Computed values

Calculations on GaBAl10N12 in P1 with PBEsol+D3 (remark: doubtful: it includes the strain energy of another functional's geometry) yield an energy of mixing from GaAl5N6 and BAl5N6 in the Cm structure of -1.426 meV/atom.